C16H6F10N2 (P-1)
functional: r2SCAN+rVV10
C44: 11.4 GPa
C55: 4.4 GPa
C66: 7.1 GPa
C14: -1.1 GPa
C15: 0.2 GPa
C16: 1.9 GPa

YCuTe2 (P2/m)
functional: r2SCAN+rVV10
C11: 92.0 GPa
C12: 32.3 GPa
C13: 28.4 GPa
C22: 95.4 GPa
C23: 29.2 GPa
C33: 86.6 GPa